Calculated properties

formula	space group	case	method	remark	result
orthorhombic CuLa₂PdSi₄	Amm2	-	GGA-PBEsol	-	formation enthalpy -0.8 eV atom⁻¹
orthorhombic CGeSi	Ima2	-	GGA-PBEsol	-	volume per atom 14 Å³/atom
tetragonal AsCsK₂O₄	I-42m	+1% [110] uniaxial strain	HSE	-	conduction-band effective mass 0.43 m0
CO2	P42/mnm	at 1 GPa	HISS	-	conduction-band effective mass 0.72 m0
orthorhombic Co₃Pd	Pmmn	-	DFT-LDA	-	net magnetization 1.4 Bohr magnetons per atom
monoclinic Au₂HgSe₃SiTe	Cm	using the Ag₂HgSiSe₃Te cell parameters	GGA-PBEsol	-	mean nearest-neighbour distance 2.451 angstrom; average Au-site bond length (4 nearest neighbors) 2.666 angstrom
tetragonal Ag₂CuSe₄Si	I-42m	-	HSE	-	N(E) within ~0.2 eV of E_F 0.536 states/eV per atom
SiSn	F-43m	+1.5% biaxial strain in the (111) plane, other dimensions held	r²SCAN	-	lowest optical phonon frequency at Γ (imaginary shown as negative) 336.7 cm⁻¹
cubic BPt₆Sc₂	Fm-3m	using the Sc₂Ni₆B cell parameters	GGA-PBEsol	-	N(E) within ~0.2 eV of E_F 0.902 states/eV per atom
AlB2N2P	P3m1	-	r²SCAN	-	volume per atom 9 Å³/atom
tetragonal CuNiTi₄	P4/mmm	under 2 GPa pressure	rVV10	-	N(E) within ~0.2 eV of E_F 0.634 states/eV per atom
monoclinic Pd₆Pt	C2/m	-	optB86b-vdW	-	N(E) within ~0.2 eV of E_F 2.127 states/eV per atom
HfGeO4	P-4m2	-	HSE06@PBE	-	calculated energy gap 2.7 eV
tetragonal Al₄CuIr₃	I4/mmm	ordering with I4/mmm symmetry, 50% of pairs unlike	GGA-PBEsol	-	N(E) within ~0.4 eV of E_F 0.257 states/eV per atom; energy difference ΔE with respect to the P4/mmm ordered configuration 1.265 meV per atom
Ru2IrO6	P-3m1	+1.6% biaxial strain in the (0001) plane	HSEsol+SOC	-	N(E) within ~0.2 eV of E_F 0.233 states/eV per atom
Hf5Os4Co	P4/mmm	-	MACE-MPA-0 (machine-learned potential)	without LO-TO splitting	highest optical phonon frequency at Γ 196 cm⁻¹